Simulation summary

cubic SrTiO3 [Pm-3m], interstitial Li by hybrid DFT (HSE06) -> distance from the Li atom to its nearest neighbour, O (charge +1) 1.88 Å